Within CCSD(T)//PBE0-D3(BJ), the gas-phase reaction SiH3(NSi2H6) → SiH(NSi2H6) + H2 (NSi2H6: disilylamido) (remark: the same calculation in ωB97M-V missed its lab check) is found to have an activation enthalpy at 298 K (one step) of 258.5 kJ/mol.

the gas-phase reaction InH2(NEtMe) → InH3 + MeN=CHMe was studied in r2SCAN-D4//PBE0-D3(BJ) (remark: not checked against measurements), where its activation enthalpy at 298 K (one step) equals 114.0 kJ/mol.

the gas-phase reaction Se(OMe)2 → SeH(OMe) + HCHO was studied in CCSD(T)//PBE0-D3(BJ) (remark: not checked against measurements), where its activation enthalpy at 298 K (one step) equals 193.5 kJ/mol.

Within ωB97M-V//ωB97X-D3(BJ), the gas-phase reaction Hf(MeCp)2(CH3)2 + SiH3OH → Hf(OSiH3)(MeCp)2(CH3) + CH4 (second reactant: a molecular model of a lone silanol, in its smallest model; surface modeled: silica) (remark: not checked against measurements) is found to have an activation enthalpy at 298 K (from separated reactants, singlet path) of 10.9 kJ/mol.

the gas-phase oxidative addition Pt(CH3)2(cod) + SiH4 → PtH(SiH3)(CH3)2(cod) (cod: 1,5-cyclooctadiene) was studied in PBE0-D3(BJ)//ωB97X-D3(BJ) (remark: the same calculation in ωB97M-V missed its lab check on activation energies), where its activation enthalpy at 298 K (from separated reactants, singlet path) equals 51.4 kJ/mol.

Within CCSD(T)//PBE0-D3(BJ), the gas-phase reaction S(NEt2)2 → SH(NEt2) + EtN=CHMe (remark: not checked against measurements) is found to have an activation enthalpy at 298 K (one step) of 204.3 kJ/mol.

the gas-phase reaction CoCp(CO) + C6H5OH → CoH(OC6H5)Cp(CO) (second reactant: a molecular model of a phenolic hydroxyl; surface modeled: an oxidised carbon mask, or a resist) was studied in PBE0-D3(BJ)//ωB97X-D3(BJ) (remark: not checked against measurements), where its activation enthalpy at 298 K (from separated reactants, singlet path) equals 95.5 kJ/mol.

Within ωB97M(2)//PBE0-D3(BJ), the gas-phase reaction SiMe(OMe)3 → SiHMe(OMe)2 + HCHO (remark: not checked against measurements) is found to have an activation enthalpy at 298 K (one step) of 305.8 kJ/mol.

Within PW6B95-D3(BJ)//ωB97X-D3(BJ), the gas-phase oxidative addition CoCp(CO) + H2O → CoHCp(OH)(CO) (remark: the same calculation in ωB97M-V missed its lab check on activation energies) is found to have an activation enthalpy at 298 K (from separated reactants, singlet path) of 113.8 kJ/mol.

the gas-phase reaction Pt(CH2CHCH2)2 → Pt + CH2CHCH2CH2CHCH2 was studied in ωB97M-V//PBE0-D3(BJ) (remark: this method missed its lab check on main-group barriers; the saddle lies below the separated products; the products need a change of spin), where its activation enthalpy at 298 K (one step) equals 234.1 kJ/mol.

Within ωB97M-V//PBE0-D3(BJ), the gas-phase reaction V(NHtBu)4 → V(NH2)(NHtBu)3 + Me2C=CH2 (remark: not checked against measurements) is found to have an activation enthalpy at 298 K (one step) of 290.0 kJ/mol, a Gibbs energy of activation at 298 K and 1 bar (one step) of 290 kJ/mol, a Gibbs energy of activation at 500 K and 1 bar (one step) of 291 kJ/mol and a Gibbs energy of activation at 700 K and 1 bar (one step) of 291 kJ/mol.

Within r2SCAN-D4//ωB97X-D3(BJ), the abstraction In(CH₃)₃(g) + Cl(g) → In(CH₂)(CH₃)₂(g) + HCl(g) (remark: the same calculation in ωB97M-V missed its lab check on activation energies; the saddle lies below the separated products) is found to have an activation enthalpy at 298 K (from separated reactants, doublet path) of -59.1 kJ/mol.